{"formula": "Ba3CaMg", "sg": "Cmcm, #63", "case": "neutral Mg vacancy defect, 30-atom cell, from the pure elements", "xc": "HSE06", "remark": "doubtful: it includes the strain energy of another functional's geometry", "ΔE_f [eV]": 0.9}
{"formula": "Zr2Cu2P3", "sg": "P-1, #2", "case": "neutral Cu vacancy defect (6-fold site), 28-atom cell, from the pure elements", "xc": "r²SCAN", "ΔE_f [eV]": 0.3}
{"formula": "La7YCo3", "sg": "P3", "case": "neutral Y-on-La antisite (site 3 of 3), 33-atom cell, from the pure elements", "xc": "r²SCAN", "ΔE_f [eV]": 0.1}
{"formula": "Mg2Sc2Ir4B", "sg": "I4/mmm, #139", "case": "substitutional C on the B site, 1 in 4", "xc": "HSE06", "D(E) averaged from about 0.4 eV below to about 0.4 eV above E_F [states/eV per atom]": 0.207}
{"formula": "La3FeC3", "sg": "Cmcm, #63", "case": "(001) surface, 5.4 Å film", "xc": "r²SCAN", "calculated band gap E_g [eV]": 0.0}
{"formula": "Mg2Pb4S3Se3", "sg": "P1, #1", "case": "substitutional Sb on the S site (site 2 of 3), 1 in 6", "xc": "HSE06", "calculated maximum gap around the Fermi energy [eV]": 0.585, "calculated gap between the highest occupied and lowest unoccupied levels [eV]": 0.000}
{"formula": "KNaGe2As2", "sg": "P3m1, #156", "xc": "r²SCAN", "volume per atom [Å^3/atom]": 25}
{"formula": "Hf4Se7Te", "sg": "P3m1, #156", "case": "substitutional Sb on the Se site (site 6 of 7), 1 in 21", "xc": "N12", "remark": "doubtful: it includes the strain energy of another functional's geometry", "ΔE_sub [eV]": 2.5}
{"formula": "orthorhombic Cu2GeSe3", "sg": "Imm2", "case": "P substituting for Cu, 1 in 10", "xc": "SOGGA11", "D(E) averaged from about 0.4 eV below to about 0.4 eV above E_F [states/eV per atom]": 0.180}
{"formula": "LaCoGeN", "sg": "P4/nmm", "case": "(100) surface, 3.8 Å film", "xc": "PBEsol+SOC", "remark": "doubtful: it includes the strain energy of another functional's geometry", "E_surf [J/m^2]": 1.3}
{"formula": "Ti4NbRu5", "sg": "P4/mmm, #123", "case": "(110) surface, 8.7 Å film", "xc": "r2SCAN+SOC", "D(E) averaged from about 0.2 eV below to about 0.2 eV above E_F [states/eV per atom]": 0.658}
{"formula": "Pt4GaSi", "sg": "P4/mmm, #123", "case": "substitutional Zn on the Ga site, 1 in 4", "xc": "HSE06", "ΔE_sub [eV]": 0.8}
{"formula": "filled skutterudite SrRu4Sb12", "case": "substitutional Ga on the Sb site, 1 in 24", "xc": "HSE06", "ΔE_sub [eV]": 0.7}
{"formula": "double perovskite Sr2FeReO6", "sg": "I4/m, #87", "case": "(100) surface, 8.3 Å film", "xc": "HSE06", "remark": "doubtful", "calculated band gap E_g [eV]": 1.1}
{"formula": "In5NAs4", "sg": "I-4, #82", "case": "substitutional Hg on the In site (next to 4 As), 1 in 20", "xc": "PET-MAD-S 1.6 (machine-learned potential)", "ΔE_sub [eV]": 1.3}
{"formula": "Sn3PtS8", "sg": "R-3m, #166", "case": "neutral Sn antisite on the S site (next to 1 Pt and 2 Sn), 24-atom cell, from the pure elements", "xc": "LDA", "remark": "doubtful: it includes the strain energy of another functional's geometry", "ΔE_f [eV]": 1.3}